Computed values

compound & symmetry & functional & remark & result \\
\hline
In1 Rh2 Sn2 & Pmmn & DFT (r2SCAN) & - & ⟨V$_{Bader}$⟩(Rh) 19.4 Å³; ⟨V$_{Bader}$⟩(In) 17.5 Å³; ⟨V$_{Bader}$⟩(Sn) 20.4 Å³ \\
Mg8Ag2Sn & C2/m & DFT (r2SCAN) & - & ⟨V$_{Bader}$⟩(Mg) 10.6 Å³; ⟨V$_{Bader}$⟩(Ag) 51.3 Å³; ⟨V$_{Bader}$⟩(Sn) 54.1 Å³ \\
FePd6Sb & P4/mmm & DFT (r2SCAN) & metallic, and in good metals electrons carry most of the heat & bulk modulus divided by modulus of rigidity 2.96; longitudinal wave speed c$_L$ 4.77 km s⁻¹; transverse acoustic velocity 2.30 km s⁻¹; average sound velocity 2.59 km s⁻¹; θ$_{Debye}$ 310 K; lower limit of lattice thermal conductivity 0.85 W m⁻¹ K⁻¹ \\
C$_{12}$H$_{13}$NO$_5$ & P$\bar{1}$ & r²SCAN+rVV10 shifted to the HSE06 gap & - & photon energy at which the direct absorption coefficient reaches 1 μm⁻¹ 3.72 eV; calculated absorption onset relative to the band gap 0.14 eV; photon energy at which the direct absorption coefficient reaches 10 μm⁻¹ 3.72 eV; direct absorption coefficient at 589 nm 0.00 per μm; ideal solar cell efficiency η (thickness L = 0.5 μm, direct absorption) 0.5 % \\
La12Co6Bi & Im-3 & DFT (r2SCAN) & - & total spin moment (SOC included) 0.70 μB per formula unit \\
As1 Sc2 Sn1 & Cmcm & DFT (r2SCAN) & - & shortest Sc–As bond length 2.63 Å; shortest Sc–Sn bond length 2.89 Å \\
Ba4 C1 Ga1 N5 & P2$_1$/c & DFT (r2SCAN) & - & barium 5p occupation number per atom 5.9; centroid of the occupied Ba 5p PDOS (E$_{VBM}$ = 0) -12.65 eV; gallium 4s occupation number per atom 0.9; centroid of the occupied Ga 4s PDOS (E$_{VBM}$ = 0) -7.47 eV; gallium 4p occupation number per atom 1.3; centroid of the occupied Ga 4p PDOS (E$_{VBM}$ = 0) -2.92 eV \\
Ag1 Br1 Cl6 Rb2 & I4/mmm & r²SCAN+rVV10 & - & shortest Ag–Cl bond length 2.40 Å; shortest Br–Cl bond length 2.46 Å; shortest Rb–Cl bond length 3.61 Å \\
O4 Sc1 W1 & Cmmm & r²SCAN+U & - & m$_e$* 1.30 m_0 \\
Sc6BiAs3P2 & C2/m & DFT (r2SCAN) & - & 3d-projected local density of states at the Fermi level per eV per scandium atom 0.18; 6s-projected local density of states at the Fermi level per eV per bismuth atom 0.001; 6p-projected local density of states at the Fermi level per eV per bismuth atom 0.19; 4s-projected local density of states at the Fermi level per eV per arsenic atom 0.001; 4p-projected local density of states at the Fermi level per eV per arsenic atom 0.079; 3p-projected local density of states at the Fermi level per eV per phosphorus atom 0.060 \\
Cl7 Dy2 Rb1 & Pnma & r²SCAN+rVV10 & - & elastic stiffness C11 24.6 GPa; elastic stiffness C12 6.9 GPa; elastic stiffness C13 11.9 GPa; elastic stiffness C22 64.4 GPa; elastic stiffness C23 24.8 GPa; elastic stiffness C33 73.3 GPa \\
Co2 F8 Sr1 Zn1 & P2/m & r²SCAN+U & - & zinc 3d occupation number per atom 10; centroid of the occupied Zn 3d PDOS (E$_{VBM}$ = 0) -4.06 eV; cobalt 3d occupation number per atom 7.1; centroid of the occupied Co 3d PDOS (E$_{VBM}$ = 0) -2.15 eV; fluorine 2p occupation number per atom 5.8; centroid of the occupied F 2p PDOS (E$_{VBM}$ = 0) -3.61 eV \\